Simulation summary

When an O atom (bonded to 3 Ga; to 2 Ga and 1 Zn without the defect; 3.74 Å from the defect) at an O vacancy (charge +2; the missing O was bonded to 2 Ga and 1 Zn; nearest metals Ga at 2.3 Å, Ga at 2.5 Å, Ga at 2.6 Å, Zn at 3.1 Å and Ga at 3.4 Å) in amorphous ternary oxide containing gallium and zinc in a mole ratio of 2 to 1 is calculated with LAK on r2SCAN geometries (remark: such values missed their lab check; a learned potential made the glass), the ¹⁷O quadrupolar coupling constant C_Q is -4.70 MHz. When an O atom (bonded to 3 In and 1 Ga; 3.84 Å from the defect) at an O vacancy (charge +2; the missing O was bonded to 1 In and 2 Ga; nearest metals Ga at 2.2 Å, Ga at 2.3 Å, In at 2.5 Å, Ga at 2.8 Å and Ga at 3.6 Å) in amorphous ternary oxide containing indium and gallium in a mole ratio of 1 to 1 is calculated with HSE06 on r2SCAN geometries (remark: such values missed their lab check; a learned potential made the glass), the ¹⁷O quadrupolar coupling constant C_Q is 2.07 MHz. We ran r2SCAN on an O atom (bonded to 2 Ga and 1 Zn; to 2 Ga without the defect; 3.16 Å from the defect) at interstitial H (charge -1; as H on metal; nearest metals Ga at 1.5 Å, Zn at 2.3 Å, Ga at 3.1 Å, Ga at 3.2 Å and Ga at 3.2 Å) in non-crystalline In–Ga–Zn oxide with [In]:[Ga]:[Zn] = 1:2:1 (remark: such values missed their lab check; a learned potential made the glass; usually not the lowest form at this charge) and found that its ¹⁷O quadrupolar coupling constant C_Q is -4.98 MHz and its EFG tensor asymmetry is 0.78. We ran HSE06 on r2SCAN geometries on an O atom (bonded to 4 Zn; 3.02 Å from the defect) at an O vacancy holding two H (charge +2; as one H on metal and a hydroxyl; the missing O was bonded to 1 In and 3 Zn; nearest metals In at 1.9 Å, Zn at 2.2 Å, Zn at 2.2 Å, Zn at 2.3 Å and In at 3.3 Å) in amorphous ternary oxide containing indium and zinc in a mole ratio of 1 to 3 (remark: such values missed their lab check; a learned potential made the glass) and found that its ¹⁷O quadrupolar coupling constant C_Q is 2.20 MHz. We ran HSE06 on r2SCAN geometries on an O atom (bonded to 3 Ga at 1.84 to 1.90 Å) in amorphous Ga-Zn oxide (Ga:Zn = 5:1) (defect-free, quenched sample 3) (remark: such values missed their lab check; a learned potential made the glass) and found that its ¹⁷O quadrupolar coupling constant C_Q is 5.82 MHz. When an O atom (bonded to 4 In; 3.40 Å from the defect) at an O vacancy holding one H (charge -1; as H on metal; the missing O was bonded to 4 In; nearest metals In at 2.1 Å, In at 2.2 Å, In at 2.3 Å, In at 2.4 Å and Ga at 2.7 Å) in amorphous ternary oxide containing indium and gallium in a mole ratio of 2 to 1 is calculated with LAK on r2SCAN geometries (remark: such values missed their lab check; a learned potential made the glass; it may ionize in a larger cell; metals trap two of the electrons, and in HSE06 such forms are almost never as stable as charge +1), the ¹⁷O quadrupolar coupling constant C_Q is 1.92 MHz. We ran LAK on r2SCAN geometries on an O atom (bonded to 1 In and 2 Zn; 3.69 Å from the defect) at an O vacancy (charge +2; the missing O was bonded to 4 Zn; nearest metals Zn at 2.4 Å, Zn at 2.8 Å, Zn at 3.0 Å, Zn at 3.1 Å and Ga at 3.6 Å) in non-crystalline In–Ga–Zn oxide with [In]:[Ga]:[Zn] = 1:3:6 (remark: such values missed their lab check; a learned potential made the glass; includes a lasting rearrangement of the glass) and found that its ¹⁷O quadrupolar coupling constant C_Q is 4.69 MHz. When an O atom (bonded to 3 Ga at 1.86 to 1.90 Å) (the higher in coupling of 2 such) in amorphous ternary oxide containing gallium and zinc in a mole ratio of 1 to 1 (no defects, quench #3) is calculated with r2SCAN (remark: such values missed their lab check; a learned potential made the glass), the ¹⁷O quadrupolar coupling constant C_Q is 6.30 MHz and the EFG tensor asymmetry is 0.32. When an O atom (bonded to 3 In; 3.60 Å from the defect) at an O vacancy holding two H (charge 0; as two H on metals; the missing O was bonded to 3 In; nearest metals In at 1.9 Å, In at 2.1 Å, In at 2.3 Å, In at 3.1 Å and Ga at 3.4 Å) in non-crystalline In–Ga–Zn oxide with [In]:[Ga]:[Zn] = 2:1:1 is calculated with r2SCAN (remark: such values missed their lab check; a learned potential made the glass), the ¹⁷O quadrupolar coupling constant C_Q is 4.14 MHz and the EFG tensor asymmetry is 0.31. We ran LAK on r2SCAN geometries on an O atom (bonded to 2 In and 1 Ga; 3.38 Å from the defect) at interstitial H (charge +1; as a hydroxyl; nearest metals Ga at 2.5 Å, In at 2.6 Å, Ga at 2.6 Å, In at 2.7 Å and In at 2.9 Å) in amorphous ternary oxide containing indium and gallium in a mole ratio of 1 to 2 (remark: such values missed their lab check; a learned potential made the glass) and found that its ¹⁷O quadrupolar coupling constant C_Q is 4.04 MHz. When an O atom (bonded to 1 In, 1 Ga and 1 Zn; 2.53 Å from the defect) at an O vacancy holding one H (charge -1; as H on metal; the missing O was bonded to 1 In, 1 Ga and 1 Zn; nearest metals Ga at 1.7 Å, Zn at 1.7 Å, In at 2.4 Å, Ga at 2.6 Å and In at 2.9 Å) in amorphous InGaZnO$_4$ is calculated with HSE06 on r2SCAN geometries (remark: such values missed their lab check; a learned potential made the glass; it may ionize in a larger cell; metals trap two of the electrons, and in HSE06 such forms are almost never as stable as charge +1), the ¹⁷O quadrupolar coupling constant C_Q is 4.91 MHz. When an O atom (bonded to 1 In and 2 Zn; 2.94 Å from the defect) at interstitial H (charge +1; as a hydroxyl; nearest metals Zn at 2.5 Å, Ga at 2.5 Å, Zn at 2.5 Å, In at 2.7 Å and In at 2.7 Å) in non-crystalline In–Ga–Zn oxide with [In]:[Ga]:[Zn] = 2:1:2 is calculated with LAK on r2SCAN geometries (remark: such values missed their lab check; a learned potential made the glass; includes a lasting rearrangement of the glass), the ¹⁷O quadrupolar coupling constant C_Q is -1.45 MHz. We ran r2SCAN on an O atom (neighbours Ga at 1.86 Å (which has 4 O), In at 2.03 Å (4 O), Zn at 2.07 Å (4 O); 2.88 Å from the defect) at an O vacancy (charge +2; the missing O was bonded to 4 In; nearest metals In at 2.2 Å, In at 2.5 Å, In at 2.6 Å, In at 2.7 Å and In at 3.1 Å) in amorphous In-Ga-Zn oxide (In:Ga:Zn = 3:1:1) (remark: such values missed their lab check; a learned potential made the glass) and found that its ¹⁷O quadrupolar coupling constant C_Q is 4.31 MHz and its EFG tensor asymmetry is 0.78. We ran LAK on r2SCAN geometries on an O atom (bonded to 1 In and 2 Ga; 2.53 Å from the defect) at an O vacancy holding two H (charge 0; as two H on metals; the missing O was bonded to 1 In, 1 Ga and 2 Zn; nearest metals Zn at 1.9 Å, Zn at 2.0 Å, In at 2.2 Å, Ga at 2.3 Å and Ga at 3.6 Å) in amorphous In-Ga-Zn oxide (In:Ga:Zn = 1:4:1) (remark: such values missed their lab check; a learned potential made the glass; includes a lasting rearrangement of the glass) and found that its ¹⁷O quadrupolar coupling constant C_Q is 4.52 MHz. We ran r2SCAN on an O atom (bonded to 3 Ga; 3.20 Å from the defect) at interstitial H (charge -1; as H on metal; nearest metals Ga at 1.5 Å, Ga at 2.5 Å, Ga at 2.8 Å, Ga at 3.0 Å and Ga at 3.2 Å) in amorphous Ga$_2$O$_3$ (remark: such values missed their lab check; a learned potential made the glass; usually not the lowest form at this charge; includes a lasting rearrangement of the glass) and found that its ¹⁷O quadrupolar coupling constant C_Q is 5.26 MHz and its EFG tensor asymmetry is 0.04. When an O atom (bonded to 4 Zn; 3.84 Å from the defect) at an O vacancy with one H 3.8 Å away (charge -1; as H on metal; the missing O was bonded to 2 Ga and 1 Zn; the metals nearest to the vacant site are Zn at 1.7 Å, Ga at 1.8 Å, Zn at 2.1 Å, Zn at 2.4 Å and Zn at 2.8 Å) in amorphous ternary oxide containing gallium and zinc in a mole ratio of 1 to 2 is calculated with r2SCAN (remark: such values missed their lab check; a learned potential made the glass; metals trap two of the electrons, and in HSE06 such forms are almost never as stable as charge +1), the ¹⁷O quadrupolar coupling constant C_Q is -1.93 MHz and the EFG tensor asymmetry is 0.19. When an O atom (bonded to 2 In and 1 Zn; 2.99 Å from the defect) at an O vacancy holding one H (charge -1; as H on metal; the missing O was bonded to 3 In; nearest metals In at 2.1 Å, In at 2.6 Å, In at 2.6 Å, Ga at 2.6 Å and Ga at 3.1 Å) in non-crystalline In–Ga–Zn oxide with [In]:[Ga]:[Zn] = 2:1:3 is calculated with LAK on r2SCAN geometries (remark: such values missed their lab check; a learned potential made the glass; the structure isn't a minimum in HSE06; it may ionize in a larger cell; metals trap two of the electrons, and in HSE06 such forms are almost never as stable as charge +1), the ¹⁷O quadrupolar coupling constant C_Q is 4.81 MHz. We ran LAK on r2SCAN geometries on an O atom (bonded to 3 In and 1 Zn; 3.81 Å from the defect) at an O vacancy holding two H (charge 0; as two H on metals; the missing O was bonded to 4 In; nearest metals In at 2.1 Å, In at 2.3 Å, In at 2.4 Å, In at 2.8 Å and Zn at 3.7 Å) in amorphous ternary oxide containing indium and zinc in a mole ratio of 2 to 1 (remark: such values missed their lab check; a learned potential made the glass) and found that its ¹⁷O quadrupolar coupling constant C_Q is 1.69 MHz. When an O atom (bonded to 2 In and 3 Zn at 2.03 to 2.42 Å) in amorphous In-Zn oxide (In:Zn = 1:5) (defect-free, quenched sample 5) is calculated with HSE06 on r2SCAN geometries (remark: such values missed their lab check; a learned potential made the glass), the ¹⁷O quadrupolar coupling constant C_Q is -1.76 MHz. When an O atom (bonded to 2 Ga and 1 Zn; 3.12 Å from the defect) at an O vacancy (charge +2; the missing O was bonded to 1 In and 2 Zn; nearest metals Zn at 2.0 Å, Zn at 2.4 Å, In at 2.7 Å, Ga at 3.1 Å and Ga at 3.5 Å) in amorphous In-Ga-Zn oxide (In:Ga:Zn = 1:1:2) is calculated with r2SCAN (remark: such values missed their lab check; a learned potential made the glass), the ¹⁷O quadrupolar coupling constant C_Q is 5.50 MHz and the EFG tensor asymmetry is 0.42. When an O atom (bonded to 4 In at 2.15 to 2.44 Å) in amorphous In-Ga oxide (In:Ga = 3:1) (defect-free, quenched sample 8) is calculated with r2SCAN (remark: such values missed their lab check; a learned potential made the glass; the sign means little, as η is near 1), the ¹⁷O quadrupolar coupling constant C_Q is 2.60 MHz and the EFG tensor asymmetry is 0.97. We ran r2SCAN on an O atom (bonded to 3 Zn; 2.68 Å from the defect) at interstitial H (charge -1; as H on metal; nearest metals Zn at 1.7 Å, Ga at 1.8 Å, Zn at 2.2 Å, Zn at 3.0 Å and Zn at 3.1 Å) in amorphous ternary oxide containing gallium and zinc in a mole ratio of 1 to 5 (remark: such values missed their lab check; a learned potential made the glass; usually not the lowest form at this charge) and found that its ¹⁷O quadrupolar coupling constant C_Q is 5.82 MHz and its EFG tensor asymmetry is 0.54. We ran HSE06 on r2SCAN geometries on an O atom (bonded to 3 In at 2.09 to 2.18 Å) in non-crystalline In–Ga–Zn oxide with [In]:[Ga]:[Zn] = 10:1:1 (no defects, quench #6) (remark: such values missed their lab check; a learned potential made the glass) and found that its ¹⁷O quadrupolar coupling constant C_Q is 2.67 MHz. When an O atom (bonded to 2 Ga and 1 Zn; 2.93 Å from the defect) at an O vacancy holding one H (charge -1; as H on metal; the missing O was bonded to 2 Ga and 1 Zn; nearest metals Ga at 1.5 Å, Ga at 1.6 Å, Zn at 2.0 Å, Ga at 3.5 Å and Zn at 3.5 Å) in non-crystalline In–Ga–Zn oxide with [In]:[Ga]:[Zn] = 1:3:2 is calculated with HSE06 on r2SCAN geometries (remark: such values missed their lab check; a learned potential made the glass; metals trap two of the electrons, and in HSE06 such forms are almost never as stable as charge +1), the ¹⁷O quadrupolar coupling constant C_Q is 5.28 MHz. When an O atom (bonded to 4 In; 2.50 Å from the defect) at an O vacancy with one H 6.0 Å away (charge -1; as H on metal; the missing O was bonded to 1 In and 2 Ga; the metals nearest to the vacant site are In at 2.0 Å, Zn at 2.3 Å, Ga at 2.5 Å, Ga at 3.0 Å and In at 3.1 Å) in non-crystalline In–Ga–Zn oxide with [In]:[Ga]:[Zn] = 2:3:1 is calculated with LAK on r2SCAN geometries (remark: such values missed their lab check; a learned potential made the glass; it may ionize in a larger cell; metals trap two of the electrons, and in HSE06 such forms are almost never as stable as charge +1), the ¹⁷O quadrupolar coupling constant C_Q is 2.17 MHz. We ran HSE06 on r2SCAN geometries on an O atom (bonded to 2 In and 1 Ga at 1.86 to 2.16 Å) in non-crystalline In–Ga–Zn oxide with [In]:[Ga]:[Zn] = 3:2:1 (no defects, quench #3) (remark: such values missed their lab check; a learned potential made the glass) and found that its ¹⁷O quadrupolar coupling constant C_Q is 5.24 MHz. We ran r2SCAN on an O atom (bonded to 1 In and 2 Ga; 3.20 Å from the defect) at an O vacancy (charge 0; the missing O was bonded to 1 In and 2 Ga; nearest metals Ga at 1.3 Å, Ga at 1.8 Å, In at 2.4 Å, Ga at 3.3 Å and Ga at 3.6 Å) in amorphous ternary oxide containing indium and gallium in a mole ratio of 1 to 5 (remark: such values missed their lab check; a learned potential made the glass) and found that its ¹⁷O quadrupolar coupling constant C_Q is 4.99 MHz and its EFG tensor asymmetry is 0.21. When an O atom (bonded to 1 In and 2 Ga; 3.31 Å from the defect) at interstitial H (charge +1; as a hydroxyl; nearest metals Zn at 2.3 Å, Ga at 2.5 Å, In at 2.6 Å, In at 3.4 Å and In at 3.4 Å) in non-crystalline In–Ga–Zn oxide with [In]:[Ga]:[Zn] = 4:1:1 is calculated with HSE06 on r2SCAN geometries (remark: such values missed their lab check; a learned potential made the glass; includes a lasting rearrangement of the glass), the ¹⁷O quadrupolar coupling constant C_Q is 4.46 MHz. When an O atom (bonded to 1 Ga and 2 Zn; 2.65 Å from the defect) at an O vacancy holding two H (charge 0; as two H on metals; the missing O was bonded to 2 In and 2 Zn; nearest metals In at 2.0 Å, Zn at 2.1 Å, Zn at 2.2 Å, In at 2.9 Å and Ga at 3.1 Å) in amorphous In-Ga-Zn oxide (In:Ga:Zn = 1:1:4) is calculated with r2SCAN (remark: such values missed their lab check; a learned potential made the glass), the ¹⁷O quadrupolar coupling constant C_Q is 4.78 MHz and the EFG tensor asymmetry is 0.19. When an O atom (bonded to 3 In and 1 Zn; 3.06 Å from the defect) at an O vacancy holding two H (charge +2; as one H on metal and a hydroxyl; the missing O was bonded to 2 In and 2 Zn; nearest metals In at 2.1 Å, Zn at 2.1 Å, Zn at 2.4 Å, In at 2.8 Å and Zn at 3.0 Å) in amorphous ternary oxide containing indium and zinc in a mole ratio of 1 to 2 is calculated with r2SCAN (remark: such values missed their lab check; a learned potential made the glass), the ¹⁷O quadrupolar coupling constant C_Q is -2.15 MHz and the EFG tensor asymmetry is 0.60. We ran HSE06 on r2SCAN geometries on an O atom (bonded to 2 In and 2 Zn; 2.63 Å from the defect) at interstitial H (charge +1; as a hydroxyl; nearest metals Zn at 2.3 Å, Zn at 2.3 Å, Zn at 2.6 Å, Zn at 2.9 Å and In at 3.0 Å) in amorphous ternary oxide containing indium and zinc in a mole ratio of 1 to 1 (remark: such values missed their lab check; a learned potential made the glass) and found that its ¹⁷O quadrupolar coupling constant C_Q is -1.53 MHz. We ran r2SCAN on an O atom (bonded to 4 In; 2.75 Å from the defect) at an O vacancy holding one H (charge +1; as H on metal; the missing O was bonded to 4 In; nearest metals In at 2.1 Å, In at 2.1 Å, In at 2.4 Å, In at 2.5 Å and In at 3.5 Å) in amorphous In$_2$O$_3$ (remark: such values missed their lab check; a learned potential made the glass) and found that its ¹⁷O quadrupolar coupling constant C_Q is -2.03 MHz and its EFG tensor asymmetry is 0.84.